Computed values

Calculations on C on Si's site near the interface of nitrided SiO2 on the polar faces of 4H-SiC (3.2 Å into the 4H-SiC from interface 1, the Si face, (0001), of 4H-SiC against nitrided SiO2) with HISS (remark: one site in one model; the same calculation in HSE06 missed its lab check) yield a thermodynamic charge-state transition energy (+1/0) measured from the valence band top of 4H-SiC of 0.85 eV and a thermodynamic charge-state transition energy (0/-1) measured from the valence band top of 4H-SiC of 3.03 eV.